{"compound": "diamond cubic Si", "space_group": "Fd-3m", "system": "Ta on Si's site, charge -1, spin 1, about Td symmetry, nucleus: Si with 4 Si at 2.36 Å, 8.05 Å from the atom with the most spin, mean of 24 alike", "method": "r2SCAN on HSE06 geometries", "remark": "the isotropic part lacks core polarization", "²⁹Si isotropic hyperfine coupling constant [MHz]": -1.10, "anisotropic ²⁹Si hyperfine constant b (A∥ = a + 2b) [MHz]": -0.05}
{"compound": "wurtzite AlN", "space_group": "P63mc", "system": "C on N's site, charge +2, spin 1/2, about Cs symmetry, nucleus: Al with 4 N at 1.86 to 2.01 Å, 3.02 Å from the atom with the most spin, mean of 2 alike", "method": "r2SCAN on HSE06 geometries", "remark": "this charge is never the stable one; the ground state is unsure", "²⁷Al nuclear quadrupole coupling constant (NQCC) [MHz]": 10.1, "local spin population from Voronoi analysis [electrons]": 0.014}